Sr2PdSn2 (C2/m) by DFT (r2SCAN) -> resistivity–mean free path product along the worst axis 46.2 ×10⁻¹⁶ Ω m²
Nb2Ru3Ir3 (Pmmm) by DFT (r2SCAN) -> resistivity–mean free path product along the worst axis 9.47 ×10⁻¹⁶ Ω m²
Zr3NiAu2Zn3 (P-62m) by DFT (r2SCAN) -> real permittivity ε′ at 633 nm -2.0, Im(ε) at 633 nm 25
Sc2OSe2 (C2/m) by DFT (r2SCAN) -> bulk modulus B 67 GPa
La6ZnGe (I4/mmm) by DFT (r2SCAN) -> ΔEf -0.29 eV per atom
MnCuAl (P4/nmm) by DFT (r2SCAN) -> λ at the reflectance dip 740 nm, reflectance at the dip 54 %
C5H3NI2 (Fmm2) by r²SCAN+rVV10 -> energy offset between the first and second valence bands 0.85 eV
CsRbNbCl6 (P-31c) by r²SCAN+rVV10 shifted to the HSE06 gap -> theoretical absorption onset relative to the band gap 0.09 eV, photon energy at which the direct absorption coefficient reaches 10 μm⁻¹ 4.62 eV, α at 589 nm (direct transitions only) 0.00 per μm, ideal solar cell efficiency for a 0.5 μm thick absorber with direct absorption only 8.1 %
TiV4W5 (P4/mmm) by DFT (r2SCAN) -> Ti-3d N(EF) per eV per Ti atom 1.04, V-3d N(EF) per eV per V atom 0.93, W-5d N(EF) per eV per W atom 0.77
Cu3Mn(SeO3)4 (P-1) by r²SCAN+U -> Vzz(Mn) -8.22 ×10²¹ V/m², manganese electric field gradient (EFG) asymmetry parameter 0.87, absolute value of the nuclear quadrupole coupling constant of manganese 65.6 MHz, frequency of the uppermost Mn NQR line 17.7 MHz
LaScS3 (Pnma) by DFT (r2SCAN) -> 5d-projected electron count per La site in the occupied bands 1.7, 4f-projected electron count per La site in the occupied bands 0.2, centre of gravity of the occupied La 4f states with respect to the top of the valence band -2.09 eV, 3d-projected electron count per Sc site in the occupied bands 1.6, 3p-projected electron count per S site in the occupied bands 4.7, centre of gravity of the occupied S 3p states with respect to the top of the valence band -2.72 eV
LaAg6Sn6 (Immm) by DFT (r2SCAN) -> volume-normalised absorption cross-section of a small spherical particle in water over 400–700 nm 13 μm²/μm³, volume-normalised absorption cross-section of a small spherical particle in water over 700–1350 nm 3.6 μm²/μm³
Sb2CNH3F14 (P21/m) by r²SCAN+rVV10 -> energy offset between the first and second valence bands 0.00 eV
NaLi2Cu2O4 (C2/m) by hybrid DFT (HSE06) -> size of the largest magnetic moment inside any copper atomic sphere 0.71 μ_B
C20H14Cl6Hg3N4 (P-1) by r²SCAN+rVV10 -> ΔEf -0.12 eV per atom
LiLa2Pt4Si3 (P-4m2) by DFT (r2SCAN) -> shortest Pt–Si bond length 2.41 Å, shortest Li–Pt bond length 2.49 Å, shortest La–Pt bond length 3.23 Å